At the r2SCAN level, H at an interstitial site in amorphous In-Sn-Zn oxide (In:Sn:Zn = 1:1:1 at. ratio) (remark: a learned potential made the glass; not checked against measurements; the RPA puts such levels lower in energy) shows a sample-to-sample spread (1σ) in the +1/-1 transition level, with each charge at its most stable site and only the hydride form at charge -1 of 0.14 eV.
According to HSE06, interstitial H in amorphous Sn-Zn oxide (Sn:Zn = 1:1) (remark: a learned potential made the glass; not checked against measurements; the RPA puts such levels lower in energy; some of its traps are shallow in r2SCAN, and may ionise in a larger cell) has a standard deviation over samples of the +1/-1 transition level, between each charge's most stable site of 0.23 eV.